First-principles data

A neutral O vacancy (site 1 of 3) in monoclinic BaNbP2O8 in C2/m (36-atom cell) was studied in r2SCAN, where its DOS within ~0.4 eV of EF equals 0.306 states/eV per atom. Within PBE0, monoclinic Cs6AgAu3I2 in C2 (remark: doubtful: it includes the strain energy of another functional's geometry) is found to have an enthalpy of mixing ΔH_mix from the C2/c end members Cs3Au2I and Cs3Ag2I of 0.742 meV atom⁻¹. Within HSE06, B at the C position in rhombohedral Hf2CSb in R-3m (1 in 7) is found to have a ΔE_sub of 0.4 eV. The (1 0 0) face of orthorhombic SrAuIn in Pnma (7.7 Å film) was studied in HSE06, where its DOS within ~0.2 eV of EF equals 0.591 states/eV per atom. The (0 0 1) face of monoclinic Pd3AsSe in C2/m (12.8 Å film) was studied in r2SCAN+rVV10, where its E_vac − EF equals 5.0 eV. The (10-11) face of rhombohedral La2Pd6Al in R-3m (9.6 Å film) was studied in HSE06 (remark: doubtful: it includes the strain energy of another functional's geometry), where its surface energy γ equals 1.1 J/m2. Within PBEsol, monoclinic PtNi3 in C2/m is found to have a calculated band gap of 0.0 eV. Within PET-MAD-S 1.6 (machine-learned potential), B at the C position (site 1 of 2) in monoclinic ZrTi5C6 in C2/m (1 in 18) is found to have a ΔE_sub of 1.3 eV. A neutral Ag interstitial in orthorhombic Au8AgIn2 in Immm (33-atom cell, from the pure elements) was studied in r2SCAN+SOC (remark: doubtful: it includes the strain energy of another functional's geometry), where its energy of formation equals 0.1 eV. A neutral Ir vacancy in hexagonal RuIr3Co3 in P63/m (28-atom cell) was studied in r2SCAN (remark: doubtful), where its cell spin magnetic moment equals 28.63 Bohr magnetons. orthorhombic MnFe2PtNi4 in Amm2 was studied in PBEsol, where its formation energy per atom equals -0.1 eV per atom. Si substituting for Zn in chalcopyrite ZnSnP2 in I-42d (1 in 8) was studied in MACE-MPA-0 (machine-learned potential), where its ΔE_sub equals 0.5 eV.